DFT results

| compound | space group | method | volume [Å³ per atom] |
|---|---|---|---|
| CuInTeS | I212121 | HSE06+D3 | 24.6 |
| Ta2NbC3 | Immm | r²SCAN | 11.2 |